PtNi (Pmmn); PBEsol+DMFT; largest lasting moment of a d shell in the paramagnet: 0.347 μB; largest instantaneous moment of a d shell: 1.061 μB; mass enhancement of the quasiparticles: 1.712
PdRuF6 (P-3); SevenNet-0 (machine-learned potential); volume: 14 Å³/atom